Simulation summary

1. gaseous TiCl3(OPh), name: trichloro(phenoxo)titanium: ωB97M-V//ωB97X-D3(BJ) (remark: not checked against measurements; far from the other functionals) anion vertical detachment energy 3.30 eV
2. gaseous TaFCl2, name: dichlorofluorotantalum: B2GP-PLYP-D3(BJ)//ωB97X-D3(BJ) (remark: not checked against measurements) anion vertical detachment energy 1.46 eV
3. gaseous CoCl2(OMe2), name: dichloro(dimethyl ether)cobalt: r2SCAN-D4//ωB97X-D3(BJ) (remark: not checked against measurements; an electronic state is unsure) anion vertical detachment energy (the anion is in loosely held pieces) 2.84 eV
4. gaseous IrO2F, name: fluorodioxoiridium: ωB97M-V//ωB97X-D3(BJ) (remark: not checked against measurements; spin-contaminated) anion vertical detachment energy 3.09 eV